r²SCAN on r²SCAN+rVV10 geometries predicts that a polar o-phase (Pca21) HfO2 (111) film with 5 layers of metal ions and vacuum on both sides (polar axis c, with 1 × (O added as a peroxide) on each face per 45 Å² cell) (remark: not checked against measurements; includes the effect of the field from its faces' net charge) has a slab energy in excess of the bulk crystal and free O2 at 0 K, divided by the total area of both surfaces of 1.567 J m-2, an energy measured from the monoclinic (P21/c) bulk and a reservoir of free O2 at 0 K of 501.1 meV per cation and an energy of the peroxide-bearing film minus that of the bare film and the O2 consumed, per added O of 0.184 eV.